Computed values

HfTiTe6 [Pm] | HSE06+D3(BJ) | formation energy: -0.69 eV/atom
Cs3InP2 [Ibam] | MACE-MPA-0 (machine-learned potential) | formation energy: -0.36 eV/atom
LiNbS3 [Amm2] | PBEsol | formation energy: -0.82 eV/atom
Sn3PtS4Se4 [P3m1] | rVV10 | formation energy: -0.41 eV/atom
Fe2CoSn3 [Cmmm] | HSE06 | formation energy: -0.02 eV/atom
BaMgAl [I4/mmm] | r²SCAN | formation energy: -0.16 eV/atom
AgK2Rb2F5 [C2/m] | rMS-RPBEl (remark: doubtful: it includes the strain energy of another functional's geometry) | formation energy: -2.13 eV/atom
W4Mo2C3Si3 [P3m1] | r²SCAN | formation energy: -0.08 eV/atom
Cd3SnS2Se2 [Cmmm] | rev-vdW-DF2 | formation energy: -0.55 eV/atom
Sr2PtZnN [P4/mmm] | HSE06 | formation energy: -0.40 eV/atom
Ta2Ti2CN3 [Pm] | HSE06 (remark: doubtful: it includes the strain energy of another functional's geometry) | formation energy: -1.13 eV/atom
W2Si [P-3m1] | BEEF-vdW | formation energy: 0.21 eV/atom
InSbSSe2 [P3m1] | r²SCAN+rVV10 | formation energy: -0.51 eV/atom
ScPtGa [P-62m] | HSE06 | formation energy: -1.23 eV/atom
Ag2HgGeTeSSe2 [P1] | PBEsol+D3(BJ) (remark: doubtful: it includes the strain energy of another functional's geometry) | formation energy: -0.09 eV/atom
Ba2SrV2O8 [R-3m] | OFR2 | formation energy: -2.99 eV/atom